Computed values

We ran hybrid DFT (HSE06) on Ga₃S₄Te₄Tl (P1, No. 1) and found that its mean atomic volume is 28.6 Å³ per atom.